Simulation summary

crystal  space group  system  functional  remark  defect formation energy [eV]
Li2YBiTe4  P2/m  neutral yttrium monovacancy, 32-atom cell, from the pure elements  mBEEF  doubtful: it includes the strain energy of another functional's geometry  6.74
Ti3NbGe5Si3  P2  neutral Ge vacancy (next to 8 Ge, 2 Nb, 1 Si and 3 Ti), 36-atom cell, from the pure elements  LDA  doubtful: it includes the strain energy of another functional's geometry  2.13
Ti2Sn2SSe7  P3m1  neutral selenium monovacancy (site 3 of 7), 36-atom cell, from the pure elements  rVV10  -  0.86
Cu6NbWTe8  P-4m2  neutral copper monovacancy (site 2 of 3), 32-atom cell, from the pure elements  r²SCAN  -  -0.13
La3Zn2Sn2  Immm  neutral Sn vacancy, 35-atom cell, from the pure elements  PET-OMat-S (machine-learned potential)  -  2.66
Y2Zn3Ge  Fmmm  neutral interstitial neon atom, 36-atom cell, from the pure elements  r²SCAN  -  2.74
VMoF6  R-3  neutral molybdenum monovacancy, 32-atom cell, from the pure elements  LDA  doubtful: it includes the strain energy of another functional's geometry  0.58
Ga4PAsSb2  Pmm2  neutral Ga-on-P antisite, 32-atom cell, from the pure elements  r²SCAN  -  1.58
Ge4Si  I4_1/amd  neutral germanium monovacancy (next to 4 Ge), 50-atom cell, Si-rich  GGA-PBEsol  doubtful  2.52
Cs2LiPO4  Cmc2_1  neutral lithium monovacancy, 32-atom cell, from the pure elements  SevenNet-l3i5+D3(BJ) (machine-learned potential)  -  4.08
ScHfCo2  P4/mmm  neutral hafnium antisite on the cobalt site, 32-atom cell, from the pure elements  r²SCAN  -  3.06
MgAl10O16  R3m  neutral oxygen monovacancy (site 4 of 8), 27-atom cell, from the pure elements  LDA  doubtful: it includes the strain energy of another functional's geometry  7.06
Zr5Pb3O  P6_3/mcm  neutral zirconium monovacancy (17-fold site), 36-atom cell, from the pure elements  HSE06  doubtful: it includes the strain energy of another functional's geometry  1.25
Ca5Ag2Al  Fmmm  neutral silver antisite on the aluminum site, 32-atom cell, from the pure elements  PET-MAD-S 1.6 (machine-learned potential)  -  0.05
CaY2Rh9  C2/m  neutral interstitial carbon atom, 36-atom cell, from the pure elements  r2SCAN+D3(BJ)-ATM  -  1.20
La6BiSb3Te2  P-1  neutral lanthanum monovacancy (next to 3 Sb and 3 Te), 36-atom cell, from the pure elements  LDA  doubtful: it includes the strain energy of another functional's geometry  3.35